Formula, Space group, System, Functional, Remark, Result
tetragonal Au4In5Sn3, I-42m, "Hg(In) center (site 3 of 3), 20% Hg doping", PBEsol, -, electronic density of states near the Fermi level (within about 0.4 eV) 0.323 states/eV per atom
PtIn2, Fm-3m, "Ge substituting for In, 1 in 16", HSE06, -, electronic density of states near the Fermi level (within about 0.4 eV) 0.364 states/eV per atom
trigonal TiPt2S2Se4, P-3m1, "neutral Ti(Pt) center, calculated in a cell of 36 atoms", TPSS, "doubtful: the average over energy may be far from the value at the Fermi level itself, and can even change the other way", electronic density of states near the Fermi level (within about 0.4 eV) 0.386 states/eV per atom
hexagonal La3HfSb5, P63/mcm, "Y(La) center, 1/12 substitution", HISS, -, electronic density of states near the Fermi level (within about 0.4 eV) 0.241 states/eV per atom
cubic ZrNiCuAl, F-43m, "Fe(Cu) center, 1/8 substitution", r2SCAN, -, electronic density of states near the Fermi level (within about 0.4 eV) 0.461 states/eV per atom; spin polarization around the Fermi energy -3.44 %
orthorhombic Pt5Sn, Cmmm, -, TM, -, electronic density of states near the Fermi level (within about 0.4 eV) 0.790 states/eV per atom
A15 V3Au, Pm-3n, "Ag(V) center, 1/24 substitution", r2SCAN, -, electronic density of states near the Fermi level (within about 0.4 eV) 1.215 states/eV per atom
orthorhombic WTiV2O8, Cmmm, "Ta(V) center, 1/4 substitution", optB86b-vdW, -, electronic density of states near the Fermi level (within about 0.4 eV) 0.439 states/eV per atom; spin polarization around the Fermi energy 54.81 %; total magnetization of the cell 6.197 Bohr magnetons; largest on-site spin moment 1.886 Bohr magnetons
tetragonal Zr2FeNi9, P4/mmm, -, PBEsol, -, electronic density of states near the Fermi level (within about 0.4 eV) 0.522 states/eV per atom; spin polarization around the Fermi energy -23.95 %; largest on-site spin moment 3.053 Bohr magnetons
tetragonal YScTe, P4/nmm, "neutral Sc(Y) center, calculated in a cell of 24 atoms", r2SCAN+SOC, -, electronic density of states near the Fermi level (within about 0.4 eV) 0.813 states/eV per atom
trigonal ordered Sn1.5Si5.5C, P3m1, -, HSE06, -, electronic density of states near the Fermi level (within about 0.4 eV) 0.062 states/eV per atom
Sc4Au3Ge, R-3m, -, BEEF-vdW, -, electronic density of states near the Fermi level (within about 0.4 eV) 0.882 states/eV per atom
tetragonal Ti4AuZn, P4/mmm, -, PBEsol, -, electronic density of states near the Fermi level (within about 0.4 eV) 0.781 states/eV per atom
rhombohedral TlYbS2, R-3m, -, TM, -, electronic density of states near the Fermi level (within about 0.4 eV) 0.508 states/eV per atom
orthorhombic Zr5Ge3, Fmmm, -, r2SCAN+SOC, -, electronic density of states near the Fermi level (within about 0.4 eV) 0.859 states/eV per atom
MnFe3PdNi5, Pmm2, -, r2SCAN, doubtful: it relaxed to a cell whose proportions differ from the given one's by over 8%, electronic density of states near the Fermi level (within about 0.4 eV) 0.646 states/eV per atom; spin polarization around the Fermi energy -55.33 %; Voigt–Reuss–Hill shear modulus 70.80 GPa; isotropic Young's modulus in the Voigt–Reuss–Hill (VRH) scheme 187.3 GPa; max. Γ phonon freq. (computed cell) 284.8 cm^-1; largest on-site spin moment 3.726 Bohr magnetons